Computed values

crystal & space group & system & method & remark & result \\
\hline
CaLa3H11 & Pm-3m & element: H, temperature: 600, vacancies: 2 & PET-MAD, by classical dynamics & - & log10 of H's tracer diffusion coefficient (or its upper limit) at 600 K with 2% of its sites empty, in dynamics under a universal potential -4.90 cm²/s; log10 of H's ionic conductivity (or its upper limit) at 600 K with 2% of its sites empty, in dynamics under a universal potential 0.63 S/cm; activation energy of H's diffusion with 2% of its sites empty, in dynamics under a universal potential 0.16 eV \\
K2ThH6 & P-62m & element: H, temperature: 600, vacancies: 2 & PET-MAD, by classical dynamics & an upper limit & log10 of H's tracer diffusion coefficient (or its upper limit) at 600 K with 2% of its sites empty, in dynamics under a universal potential -6.79 cm²/s; log10 of H's ionic conductivity (or its upper limit) at 600 K with 2% of its sites empty, in dynamics under a universal potential -1.74 S/cm \\
inverse perovskite LiSrH3 & Pm-3m & element: H, temperature: 600, vacancies: 2 & PET-MAD, by classical dynamics & - & log10 of H's tracer diffusion coefficient (or its upper limit) at 600 K with 2% of its sites empty, in dynamics under a universal potential -6.31 cm²/s; log10 of H's ionic conductivity (or its upper limit) at 600 K with 2% of its sites empty, in dynamics under a universal potential -1.07 S/cm; activation energy of H's diffusion with 2% of its sites empty, in dynamics under a universal potential 0.33 eV \\
NaMgH3 & Pnma & element: H, temperature: 600, vacancies: 2 & PET-MAD, by classical dynamics & - & log10 of H's tracer diffusion coefficient (or its upper limit) at 600 K with 2% of its sites empty, in dynamics under a universal potential -5.98 cm²/s; log10 of H's ionic conductivity (or its upper limit) at 600 K with 2% of its sites empty, in dynamics under a universal potential -0.78 S/cm; activation energy of H's diffusion with 2% of its sites empty, in dynamics under a universal potential 0.24 eV \\